Computed values

[SevenNet-0 (machine-learned potential)] Zn2ScAl3O8 (R-3m): bulk modulus = 172 GPa
[r²SCAN+rVV10] cubic perovskite SrCrO3 (Pm-3m): bulk modulus = 199 GPa [lab value: bulk modulus 178 GPa (perovskite, 298 K, high-pressure x-ray diffraction)]